r²SCAN+rVV10 predicts that the band of the Si-O stretch of OH bonded to Si (mixed with the motion of the slab's own bonds; bend of OH bonded to Si; one mode per cell) at the reacting site after the step H2O(g) → OH* + H* (at the two atoms of one dimer (bare Si and bare Ge)) on clean Si(001)-2×1 (2.4 nm² cell) (remark: the product may have lower forms) has a harmonic wavenumber of 888 cm⁻¹ and a harmonic wavenumber with deuterium substituted for hydrogen of 846 cm⁻¹.

r²SCAN with a full core hole gives an O atom (neighbours In at 2.13 Å (which has 6 O), In at 2.14 Å (5 O), In at 2.19 Å (6 O), In at 2.20 Å (7 O)) in In-Ga-O in the amorphous phase (In:Ga at. ratio 3:1) (defect-free, quenched sample 7, 1 eV broadening, energy scale calibrated to ZnO's measured peak) (remark: such values missed their lab check; a learned potential made the glass) an O K-edge onset energy (σ = 0.25 Mb) of 531.84 eV, a centroid energy of the O K-edge absorption spectrum between 528 and 548 eV of 538.45 eV, a 1st peak energy in O K-XANES (of 3 peaks) of 533.6 eV, an O K-edge XAS peak position (peak 2 of 3) of 538.2 eV and an O K-edge absorption peak energy (3rd of 3 peaks) of 542.0 eV.

rev-vdW-DF2 gives SiCl4* on Si-terminated tetragonal WSi2(112) with O* preadsorbed at 2.4 nm⁻² (1.24 nm² cell) (remark: this method missed its lab check on clean surfaces; the layer rearranges into a lower form than its reference) a ΔE_ads (negative for stable adsorption) of -0.44 eV and a shift in adsorption energy vs. the clean surface (positive if weaker) of -0.03 eV.

rev-vdW-DF2 predicts that Si2H6* dissociation to 2 SiH3* on the Si/Ti termination of Ti5Si3(0001) (remark: not checked against measurements; the program warned about an electronic state) has a ΔE_rxn (species adsorbed separately) of -1.78 eV.

r²SCAN+rVV10 predicts that the band of the skeletal bend at N bonded to two C, Ge and Hf (mixed with the skeletal bend at Ge bonded to three Ge and N; skeletal bend at CH2 bonded to C and N; the 3rd highest in wavenumber of 3 such; one mode per cell) at the reacting site after the step Hf(NEtMe)4 → Hf(NEtMe)3* + NEtMe* on clean Ge(100)-p(2×2) with buckled dimers (1.3 nm² cell) (remark: the product may have lower forms) has an assigned motion's contribution to the vibrational band of 24 %.

r²SCAN+rVV10//rev-vdW-DF2 gives Ni(iPr-amd)2 adsorbed on Al/Ni-terminated NiAl(110) precovered with 3.0 C2H5 per nm² (1.64 nm² cell, iPr-amd: N,N'-diisopropylacetamidinate) (remark: the same calculation in rev-vdW-DF2 missed its lab check on clean surfaces) a ΔE_ads (negative for stable adsorption) of -1.42 eV and a shift in adsorption energy vs. the clean surface (positive if weaker) of 0.81 eV.

PBE0-D3(BJ)//ωB97X-D3(BJ) predicts that the gas-phase dissociative ionization e⁻ + NbCl4(OSiMe3) → NbCl3(OSiMe3)⁺ + Cl + 2 e⁻ (remark: not checked against measurements) has a thermochemical onset at 0 K of 9.94 eV.

LAK on r²SCAN geometries gives anatase TiO2 (I41/amd) with Cl on 0.781% of the O sites (4.6×10²⁰ cm⁻³) (periodic array of neutral dopants, at the undoped r2SCAN lattice, site symmetry m, no spin-orbit coupling) (remark: the same calculation in HSE06 missed its lab check; another form is close in energy, and other methods may prefer it) a rigid-band optical mass m*_opt along c of the undoped crystal at matched electron density of 5.13 m_0 and an optical effective mass normal to c of the undoped host at the same electron density in the rigid-band approximation of 0.563 m_0.

r²SCAN + T-matrix and Boltzmann transport gives interstitial B in ZnInGaO4 (space group R3m) (ordered model, charge +3, no free-carrier scattering, averaged over directions) (remark: this method missed its lab check on dopants that give free carriers; the defect's scattering is probably a little low; the real, disordered material conducts heat much less well) a κ_L at 300 K with 1 × 10¹⁷ defects/cm³ of 23.9 W m⁻¹ K⁻¹, a phonon thermal conductivity at 300 K and a defect density of 1 × 10¹⁸ cm⁻³ of 23.7 W m⁻¹ K⁻¹, a phononic thermal conductivity at 300 K with 1 × 10¹⁹ defects per cubic centimetre of 21.5 W m⁻¹ K⁻¹ and a phononic thermal conductivity at 300 K with 1 × 10²⁰ defects per cubic centimeter of 14.3 W m⁻¹ K⁻¹.

r²SCAN on HSE06 geometries gives antisite silicon on the carbon sublattice neighboring antisite silicon on the carbon sublattice in 4H-SiC (space group P63mc) (4H polytype, charge +1, spin 1/2, on the hexagonal site of C and the hexagonal site of C, about Cs symmetry, nucleus: C with 4 Si at 1.81 to 1.92 Å, 3.21 Å from the atom with the most spin) (remark: in a test radical the isotropic part was over 25% off the all-electron value) a carbon-13 contact hyperfine coupling of 3.71 MHz and a dipolar ¹³C hyperfine coupling constant T (A∥ = a_iso + 2T) of 2.80 MHz.

HSE06+D3(BJ) gives interstitially incorporated H close to where an amorphous HfO2 film meets a single layer of MoS2 (0.4 Å into the monolayer MoS2 from interface 2, bonded to 1 O at charge +1, bonded to 1 S at charge -1) (remark: one site in one model; one charge is only metastable; this method missed its lab check) an E(+1/0) − E_v, 1L-MoS2 of 4.30 eV, a (+1/0) charge transition level relative to the monolayer MoS2 CBM, measured downward of -2.18 eV, a trap energy E_T − E_V for the +1/0 transition, with respect to the a-HfO2 valence band of 5.21 eV, a depth of the (+1/0) defect level below the conduction band edge of amorphous HfO2 of 0.34 eV, an E(+1/-1) − E_v, 1L-MoS2 of 3.01 eV and a (+1/-1) charge transition level relative to the monolayer MoS2 CBM, measured downward of -0.89 eV.

TASK predicts that N vacancy close to the GaN(1-100)/Si3N4 interface (6.3 Å into the GaN from interface 2, at a site bonded to 4 Ga) (remark: one site in one model; the same calculation in HSE06 missed its lab check) has an effective correlation energy U_eff at charge state 0 of 0.08 eV.

r²SCAN on HSE06 geometries predicts that La on Zr's site next to N on O's site in monoclinic ZrO2 (space group P21/c) (charge +3, spin 1/2, on the O site with 3 Zr at a mean 2.09 Å, about C1 symmetry, nucleus: La with 6 O at 2.21 to 2.43 Å and 1 N at 3.00 Å, part of the defect, 3.0 Å from the atom with the most spin) (remark: the isotropic part lacks core polarization) has an A_iso(¹³⁹La) of -4.34 MHz and an axial component T of the ¹³⁹La A-tensor (A∥ = a_iso + 2T) of 0.35 MHz.

r²SCAN+rVV10 predicts that the band of the rock of CH3 bonded to Si (the highest in wavenumber of 3 such; 3 modes per cell) at the reacting site before the step O-SiMe3* + AlMe2(OiPr) → O-AlMe(OiPr)* + SiMe4 (earlier: SiMe3(NMe2) binds at O-H and loses NMe2 as HNMe2) on OH-terminated α-cristobalite SiO2(101) with 4.9 single Si-OH groups per nm² (1.6 nm² cell) (remark: not checked against measurements) has an infrared band strength per cell for out-of-plane polarisation of 25 km/mol.

rev-vdW-DF2 gives one S atom filling a monovacancy 0.7 Å beneath the Mo(111) surface (S relaxes off the site) a perpendicular height of sulfur measured from the outermost atoms of the clean surface of 0.75 Å, a S offset from the lattice site of 1.48 Å, a distance from the sulfur atom to its nearest molybdenum neighbor of 2.46 Å, a Bader effective charge of S of -0.90 e and a greatest distance moved by a host atom of 0.27 Å.

PBEsol on r²SCAN geometries gives vacancy-assisted titanium migration in Al1 Sc1 (space group Pm-3m) (on Al's site, paired with a vacancy of Al, rich limits set by the pure elements or spontaneous vacancies, ignoring other compounds) (remark: the same calculation in r2SCAN missed its lab check; the whole cell distorts, so it may depend on the cell's size; an upper bound; diffusion in real samples may be far faster) an activation energy of diffusion with equilibrium vacancies, Sc-rich of 3.41 eV and an activation energy of diffusion with equilibrium vacancies, Al-rich of 4.35 eV.

r²SCAN on r²SCAN+rVV10 geometries gives reacted SiMe2Cl2 (split into C2H6ClSi (on Hf and O) and Cl (on Hf)) on hydroxylated m-HfO2(-111) slab with 2.3 singly coordinated and 2.3 bridge-bonded OH groups per nm² of surface (coverage 0.76 per nm²) (remark: other products may be lower) an adsorbate-induced vacuum level shift relative to the adsorbate-free surface of -0.07 eV.

HSE06 on r²SCAN geometries predicts that an O atom (bonded to 3 In; 3.15 Å from the defect) at an O vacancy holding two H (charge 0; as two H on metals; the missing O was bonded to 4 In; nearest metals In at 2.2 Å, In at 2.2 Å, In at 2.3 Å, In at 2.4 Å and Ga at 3.7 Å) in In-Ga-O in the amorphous phase (In:Ga at. ratio 2:1) (remark: such values missed their lab check; a learned potential made the glass) has a ¹⁷O QCC (C_Q) of 5.95 MHz.

harmonic transition-state theory on rev-vdW-DF2 predicts that (CH3)3CNH2(ads) → CH3C(CH2)(CH3)NH2(ads) + H(ads) on acetylacetonate-covered Ru(0001) (2.5 ligands/nm²) (1.59 nm² cell, acac: acetylacetonate) (remark: this method missed its lab check on clean surfaces' barriers; may be too fast, as any rise to the separated fragments isn't counted) has a log10 of the forward rate constant in s⁻¹ at 200 °C of 8.8, a log10 of the forward rate constant in s⁻¹ at 300 °C of 9.4 and a log10 of the forward rate constant in s⁻¹ at 400 °C of 9.9.

HSE06 on r²SCAN geometries gives an O atom (bonded to 4 Zn; 3.29 Å from the defect) at an O vacancy (charge 0; the missing O was bonded to 1 In and 3 Zn; nearest metals Zn at 1.7 Å, Zn at 1.8 Å, In at 2.2 Å, Zn at 2.7 Å and In at 3.0 Å) in In-Zn-O in the amorphous phase (In:Zn at. ratio 1:2) (remark: such values missed their lab check; a learned potential made the glass; it may ionize in a larger cell; includes a lasting rearrangement of the glass) a ¹⁷O QCC (C_Q) of 1.87 MHz.

DFT (r2SCAN) gives lanthanum interstitial in amorphous TaB2 (relaxed from the largest voids, mean over sites) (remark: not checked against measurements; a learned potential made the glass) an E_sol (ref. bulk La) of 2.86 eV.

B3LYP-D4/C-PCM predicts that the first saddle point on the aqueous acid-hydrolysis path with H3O⁺ for Si-O bond cleavage in the SiO2 model cluster Si(OSiH3)(OH)2-OSiH3 (6 further explicit waters, etchant at 1 mol/L, associative path; at this point: Si-O forms) has a distance between the central Si and the leaving O of 1.676 Å, an imaginary frequency (absolute value) of 125 cm⁻¹, an internuclear distance of the nascent Si–O bond of 2.310 Å and an angle of the bond being formed to the leaving-group bond of 179 deg.

harmonic transition-state theory on optB88-vdW//rev-vdW-DF2 predicts that the reaction AlI3* → AlI2* + I* on Al-terminated θ-CuAl2(001) precovered with 2.2 acac per nm² (1.83 nm² cell, acac: acetylacetonate) (remark: the same calculation in rev-vdW-DF2 missed its lab check on clean surfaces' barriers; the layer has a lower arrangement that the search missed; the surface itself rearranges; the layer rearranges into a higher form than its reference, and a lower one may exist; may be too fast, as any rise to the separated fragments isn't counted) has a log10 γ (reaction probability per gas-phase collision with the surface, no blocking by the layer, 300 °C) of 0.0.

rev-vdW-DF2 predicts that the surface reaction hfac(ads) + CH3OH(ads) → Hhfac(ads) + CH3O(ads) on Rh(100) (Hhfac: hexafluoroacetylacetone (enol), hfac: hexafluoroacetylacetonate) has a length of the breaking O-H bond in the transition state of 1.17 Å, a TS O···H distance (bond formation) of 1.26 Å, a magnitude of the imaginary frequency at the transition state in the rigid-slab approximation of 527 cm⁻¹, a net QTAIM charge on the adsorbate in the transition state of -1.07 e and an E_ZPE(TS) − E_ZPE(IS) of -0.09 eV.

G0W0@ωB97X-D3(BJ)//ωB97X-D3(BJ) gives gaseous WCl5(AsH3) (name: (arsine)pentachlorotungsten) (remark: not checked against measurements) an electron binding energy of occupied level 13, numbered downward from the highest with degenerate levels taken together of 14.9 eV, an electron binding energy of occupied level 14, numbered downward from the highest with degenerate levels taken together of 15.0 eV, an electron binding energy of occupied level 15, numbered downward from the highest with degenerate levels taken together of 15.0 eV, an electron binding energy of occupied level 16, numbered downward from the highest with degenerate levels taken together of 22.4 eV, an electron binding energy of occupied level 17, numbered downward from the highest with degenerate levels taken together of 24.4 eV and an electron binding energy of occupied level 18, numbered downward from the highest with degenerate levels taken together of 24.8 eV.

r²SCAN + Landauer transport predicts that H at the Σ5 (210)[001] symmetric tilt grain boundary in fcc Al (interstitial, 5.61 solute atoms per nm²) (remark: this method missed its lab check on pure metals' clean boundaries; the solute changed the boundary's structure; may not be converged) has a solute-induced increase in specific grain boundary resistance of 0.138 fΩ m², a specific resistance of 0.574 fΩ m², a mean electron reflectance of 44.8 % and a Landauer conductance per unit area of 0.7797 ×10¹⁵ S/m².

DFT (r2SCAN) predicts that cleavage on the (111) plane of Al1 Sb1 (space group F-43m) (cut between atomic planes 2.67 Å apart, with Al outermost on one side and Sb on the other) has a rigid decohesion energy at an opening of 1.05 Å of 1.122 J/m^2, a rigid decohesion energy at an opening of 1.4 Å of 1.500 J/m^2, a rigid decohesion energy at an opening of 1.9 Å of 1.865 J/m^2, a rigid decohesion energy at an opening of 2.6 Å of 2.097 J/m^2 and a rigid decohesion energy at an opening of 3.6 Å of 2.188 J/m^2.

r²SCAN with HSE06 band edges predicts that silicon-site platinum in zircon-type HfSiO4 (remark: spin-orbit coupling matters here, and is left out; less sure for a partly filled d or f shell; the host's gap may be too narrow) has a (2+/+) level relative to the valence band maximum of 0.68 eV, a (2+/+) level's depth below the conduction band minimum of 6.57 eV, a (+/0) level relative to the valence band maximum of 1.78 eV, a (+/0) level's depth below the conduction band minimum of 5.46 eV, a (0/-) level relative to the valence band maximum of 3.31 eV and a (0/-) level's depth below the conduction band minimum of 3.93 eV.

DFT (r2SCAN) gives a Zn atom (bonded to 4 O; 3.80 Å from the defect) at an O vacancy (charge +2; the missing O was bonded to 3 Ga; nearest metals Ga at 1.8 Å, Ga at 1.8 Å, Ga at 2.3 Å, Zn at 3.3 Å and Zn at 3.4 Å) in Ga-Zn-O in the amorphous phase (Ga:Zn at. ratio 1:1) (remark: not checked against measurements; a learned potential made the glass; includes a lasting rearrangement of the glass; without the cell's charged background, about 0.2 eV higher per unit of positive charge; with the core hole its sign may differ) a Zn 1s XPS binding energy shift (initial-state approximation) referenced to the mean of all Zn sites in the defect-free film of -0.01 eV and an initial-state Zn 1s core-level binding energy shift relative to the same atom in the defect-free structure of -0.17 eV.

DFT (r2SCAN) predicts that an N vacancy near the interface of HfO2 on GaN(0001) (3.5 Å into the GaN from interface 2, the N face, (000-1), of GaN against HfO2, at a site bonded to 4 Ga) (remark: one site in one model; the same calculation in HSE06 missed its lab check) has a +3/+1 CTL relative to the GaN VBM of 0.23 eV.

harmonic transition-state theory on optB88-vdW//rev-vdW-DF2 gives the dissociation of adsorbed Si3H8 into adsorbed SiH3SiHSiH3 and H on the Si-terminated C54-TiSi2(111) surface precovered with 4.4 CH3CH(CH3)O/nm² (1.36 nm² cell) (remark: the same calculation in rev-vdW-DF2 missed its lab check on clean surfaces' barriers; the surface itself rearranges; the layer rearranges into a lower form than its reference; an adsorbed state may be short-lived; it may split as it lands; the layer has a lower arrangement that the search missed; counts from the reactant's rearranged layer; the top may be too high, as its layer is in a higher form than the reactant's; the search may have missed a lower arrangement of the layer) a log10 of the forward rate constant in s⁻¹ at 200 °C of -13.5, a log10 of the forward rate constant in s⁻¹ at 300 °C of -9.6 and a log10 of the forward rate constant in s⁻¹ at 400 °C of -6.7.

RPBE ΔSCF on r²SCAN+rVV10 geometries predicts that a surface Ta atom (bonded to 10 Ta, and to 2 C and O of the adsorbate; level with the adsorbate-free surface's top heavy atom) beside reacted W(CO)6 (split into C5O5W (on Ta) and CO (on Ta)) on Ta(110) (clean surface) (coverage 0.81 per nm²) (remark: its lab check passed, but had no case like this; other products may be lower) has a binding energy of the Ta 4f7/2 photoemission line (zero at the Fermi level, calibrated using one measured line) of 22.11 eV and a tantalum 4f7/2 core-electron binding energy shift (ΔCEBE) from the same level in the substrate of 0.55 eV.